amorphous Si₃N₄ with F and NH surface densities of 4.3 and 4.3 nm⁻², respectively, RuO4 adsorbed, 1.16 nm² periodic slab model | r2SCAN+rVV10 (remark: one patch of a glass that a learned potential made; the slab has a lower form) | change in the cell's dipole moment on adsorption (positive if its positive end points outward): 0.00 e Å | zero-point correction to the adsorption energy: 0.01 eV | harmonic entropy of adsorption (250 °C, 1 bar): -137 J/(mol K)
methylated amorphous SiO2 (a model of SiOCH), with 2.8 Si-CH3 and 1.4 OH per nm², trichloro(propyl)silane adsorbed, 1.45 nm² cell | r2SCAN+rVV10 (remark: one patch of a glass that a learned potential made; the slab may have a lower form) | change in the cell's dipole moment on adsorption (positive if its positive end points outward): -0.22 e Å | zero-point correction to the adsorption energy: 0.01 eV | harmonic entropy of adsorption (250 °C, 1 bar): -179 J/(mol K)